Calculations on SnSi3CGe3 (R3m) with DFT-r2SCAN yield a volume of 19.9 Å³/atom.
Calculations on In$_{2}$AlGa$_{3}$Sb$_{6}$ (P1, #1) with MACE-MPA-0 (machine-learned potential) yield an energy of formation of -0.15 eV/atom.